Calculated properties

| crystal | system | functional | remark | result |
|---|---|---|---|---|
| gas-phase reaction SbEt3 → SbHEt2 + C2H4 | - | CCSD(T)//PBE0-D3(BJ) | not checked against measurements | reaction enthalpy at 298 K 107.2 kJ/mol |
| homogeneous gas reaction RhCl(CO)2 + SiH2 → Rh(SiH2Cl)(CO)2 (bond insertion) | - | r2SCAN-D4//ωB97X-D3(BJ) | the same calculation in ωB97M-V missed its lab check on transition metals' reaction enthalpies; the bond is only partly broken in the product | reaction enthalpy at 298 K -319.3 kJ/mol |
| the gas-phase reaction Si(NMe2)3(NiPr2) → Si(NHiPr)(NMe2)3 + propene | - | r2SCAN-D4//PBE0-D3(BJ) | not checked against measurements | reaction enthalpy at 298 K 45.6 kJ/mol |
| gas-phase reaction La(iPr-fmd)3 + H2O → La(OH)(iPr-fmd)2 + HiPr-fmd | iPr-fmd: N,N'-diisopropylformamidinato | ωB97M-V//PBE0-D3(BJ) | not checked against measurements | reaction enthalpy at 298 K 29.9 kJ/mol; Gibbs energy of reaction at 298 K and 1 bar 9 kJ/mol; Gibbs energy of reaction at 500 K and 1 bar -9 kJ/mol; Gibbs energy of reaction at 700 K and 1 bar -27 kJ/mol |
| oxidative addition reaction Mo(CO)5 + Si2H6 → Mo(SiH3)2(CO)5 in the gas phase | - | PBE0-D3(BJ)//ωB97X-D3(BJ) | the same calculation in ωB97M-V missed its lab check on transition metals' reaction enthalpies; the bond is only partly broken in the product | reaction enthalpy at 298 K -66.1 kJ/mol |
| gas-phase reaction Si(NEt2)4 + HF → SiF(NEt2)3 + HNEt2 | - | ωB97M-V//PBE0-D3(BJ) | not checked against measurements | reaction enthalpy at 298 K -98.1 kJ/mol; Gibbs energy of reaction at 298 K and 1 bar -121 kJ/mol; Gibbs energy of reaction at 500 K and 1 bar -134 kJ/mol; Gibbs energy of reaction at 700 K and 1 bar -145 kJ/mol |
| gas-phase reaction RuOF → RuO + F | - | PBE0-D3(BJ) | not checked against measurements; a ground state's spin is unsure; spin-orbit coupling is treated only roughly | reaction enthalpy at 298 K 431.8 kJ/mol; reaction entropy at 298 K and 1 bar 116 J/(mol K) |
| gas-phase reaction Ti(NMe2)3(OiPr) → TiH(NMe2)3 + Me2CO | - | CCSD(T)//PBE0-D3(BJ) | not checked against measurements | reaction enthalpy at 298 K 218.4 kJ/mol |